DFT results

clean Ru(0001) vs. SiOCH modelled as methylated a-SiO2 with 2.8 Si-CH3/nm² and 1.4 OH/nm², initial uptake of tricarbonyl(2,3-dimethylbutadiene)ruthenium after the inhibitor butanal (100 Pa; a layer with a one-molecule gap in each cell wherever it stays), precursor gas at 10 Pa
functional: transition-state theory on optB88-vdW//r2SCAN+rVV10 (no better than guessing on published processes)
remark: r2SCAN+rVV10 missed its lab check on sticking probabilities; first steps on ideal surfaces, not a film's selectivity; one patch of a glass that a learned potential made; the slab may have a lower form; this approach missed its lab check on selectivity; uptake on Ru(0001) may be too high; uptake on SiOCH may be too low
log10 of the uptake rate on Ru(0001) over that on SiOCH (150 °C): 10.5